Computed values

geikielite (TiMgO₃) / r2SCAN+rVV10 / G 97 GPa / tensile modulus 246 GPa